First-principles data

[r2SCAN+rVV10] hexagonal Ra2SrBr6 (P-6, No. 174): volume = 34 Å3/atom
[r2SCAN+rVV10] tetragonal HgCdGeTe4 (I-4, No. 82): formation enthalpy = -0.2 eV/atom